Task: estimate the LAK on r2SCAN geometries result for a Zn atom (bonded to 4 O; 2.41 Å from the defect) at interstitial H (charge +1; as a hydroxyl; nearest metals Zn at 2.4 Å, In at 2.5 Å, Zn at 2.8 Å, Zn at 2.9 Å and Ga at 3.2 Å) in low-density a-InGaZnO₄ (ρ = 4.75 g/cm³) (remark: such values missed their lab check; a learned potential made the glass; includes a lasting rearrangement of the glass).
Answer: nuclear quadrupole coupling constant C_Q of ⁶⁷Zn -29.6 MHz